Simulation summary

PBE gives half-Heusler BiNiMg (space group F4̄3m, #216) (at 1 GPa) (remark: without LO-TO splitting) a highest optical phonon frequency at Γ of 221 cm⁻¹. PBEsol predicts that BAlP₂ (space group P4̄m2, #115) (+1.5% shear strain between [110] and [001]) (remark: without LO-TO splitting) has a highest optical phonon frequency at Γ of 667 cm⁻¹.